* non-crystalline Ga-Zn oxide of metal composition Ga:Zn = 5:1, O atom (bonded to 2 Ga and 1 Zn; 3.57 Å from the defect) at interstitial H (charge -1; as a hydroxyl; nearest metals Ga at 2.3 Å, Zn at 2.4 Å, Ga at 2.6 Å, Ga at 3.1 Å and Zn at 3.2 Å): LAK on r²SCAN geometries (remark: such values missed their lab check; a learned potential made the glass; metals trap two of the electrons; the sign means little, as η is near 1) ¹⁷O C_Q 4.39 MHz
* GaAs(100)-(2×2), ending in As dimers with one H each, C atom (in C5H16NSi, which has no bond to the surface; bonded to 3 H and Si; C-Si 1.86 Å) of reacted SiMe3(NMe2) (turned into C5H16NSi (with H from the slab, with no bond to the surface)), surface coverage 0.78 nm⁻²: r²SCAN ΔSCF on r²SCAN+rVV10 geometries (remark: its lab check passed, but had no case like this; other products may be lower) C 1s binding energy (referenced to the vacuum level of the adsorbate-free surface, calibrated to one measured line) 290.86 eV
* Mo (molybdenum) [Im-3m, no. 229], randomly distributed Pd_Mo substitutional defects, c = 3.0/100 per lattice site: DFT (PBEsol) typical Pd–Pd nearest-neighbor distance 5.29 Å, typical nearest-neighbor distance from Pd to Mo 2.73 Å, typical Mo–Mo nearest-neighbor distance 2.68 Å
* α-alumina, Cl_O-Mg_Al associate, charge 0, atom: Cl with 3 Al at 2.12 to 2.24 Å, 1 Mg at 2.29 Å and 5 O at 2.70 to 2.71 Å, part of the defect: HSE06 ΔSCF on r²SCAN geometries (remark: such values missed their lab check, which had only other elements) Cl 2p core-level binding energy shift relative to substitutional Cl on the O site in charge state +1 -0.67 eV
* normal Si-Si linkage near the interface of Si-lattice-matched strained Si0.5Ge0.5(001) with SiO2, 1.6 Å into the Si0.5Ge0.5 from interface 1, total charge 0, reaction: Si-Si + HCl → Si-Cl + H-Si: r²SCAN + transition-state theory with a kT/h prefactor (remark: one path at one site in one model; more than one step, with one saddle converged; not checked against measurements) lg(kf/s⁻¹), ZPE-corrected, at 125 °C -2.9, lg(kf/s⁻¹), ZPE-corrected, at 400 °C 3.8, log10(k_rev/s⁻¹) with zero-point energy correction at 125 °C 3.6, log10(k_rev/s⁻¹) with zero-point energy correction at 400 °C 7.7
* amorphous mixed oxide of indium, gallium and zinc in the atomic proportions 2:1:3, O atom (neighbours Zn at 1.95 Å (which has 4 O), Zn at 1.96 Å (4 O), Ga at 1.98 Å (5 O), Zn at 2.09 Å (5 O)), melt-quench model no. 7, without defects, 1 eV smearing, energy calibration from the experimental ZnO peak position: r²SCAN with half a core hole (remark: such values missed their lab check; a learned potential made the glass) E_peak (O K-edge XAS, peak 5 of 6) 541.5 eV, E_peak (O K-edge XAS, peak 6 of 6) 543.3 eV
* Ge(111):F (1 F per top Ge), etch step (*Ge)2GeF2 + H2O(g) → (*Ge)GeF2(OH) + *GeH (H2O breaking the Ge-Ge back bond; once the site has reacted with 1 F2), 1.25 nm² surface cell: r²SCAN+rVV10 (remark: not checked against measurements; an adsorbed atom starts beneath the surface) energy of adsorption before reaction (negative = favourable) -0.65 eV, E_rxn (product minus isolated reactants) 0.14 eV, ΔE_rxn (separated reactants → product, best site found) 0.01 eV
* layered hexagonal (held flat) BeO with Mg on 4.17% of the cation sites, stress-free, one quasi-random Be46Mg2O48 cell: HSE06 on r²SCAN+rVV10 geometries (remark: not checked against measurements) energy referenced to the wurtzite polymorph 259.4 meV per formula unit